First-principles data

According to TASK on r²SCAN geometries, BAs:Be (F-43m, N_Be = 5.7×10²⁰ cm⁻³, 1.56% of B sites) (periodic array of neutral dopants, at the undoped r2SCAN lattice, no spin-orbit coupling) (remark: not checked against measurements) has a Fermi level below the valence band edge (undoped host with as many holes in jellium) of 0.285 eV. At the r²SCAN on r²SCAN+rVV10 geometries level, a surface Si atom (bonded to 4 Si; 2.1 Å below the adsorbate-free surface's top heavy atom; one of 2 alike) beside reacted HF (split into F (on Si) and H (on Si)) on clean silicon (111) surface with its 2×2 adatom–rest-atom reconstruction (coverage 0.65 per nm²) (remark: the real surface's full reconstruction is left out; other products may be lower) shows a Bader charge of Si (ground state) of -0.09 e, a Bader charge of Si (with the core hole, counting its charge) of -1.48 e and a range of the initial-state Si 2p3/2 shifts over the like atoms (highest less lowest) of 0.15 eV. According to rev-vdW-DF2//r²SCAN+rVV10, the etch step *HfCl + HCl(g) → *HfCl-Cl + H (on 1 O), where Cl is shared with Hf (HCl splitting its H-Cl bond; once the site has reacted with 1 HCl) on bare monoclinic HfO2(001) (1.06 nm² cell) (remark: not checked against measurements; the surface is metastable, as it has a lower form) has an activation barrier (from the adsorbed state) of 0.09 eV, a transition-state energy (relative to the separated reactants) of -0.12 eV, a reverse barrier of 0.75 eV and an overall barrier (largest rise from any state to a later one) of 0.09 eV. At the r²SCAN level, a Si dangling bond (backed by two Si and one O) with P in place of the Si near the interface of HfSiO4 on Si(001) (0.6 Å into the Si from interface 2, the lower (001) face of Si against HfSiO4) (remark: one site in one model; not checked against measurements) shows a passivation reaction energy (negative if exothermic) exchanging atoms with black P and Si (Fermi level at mid-gap of Si) of -0.34 eV.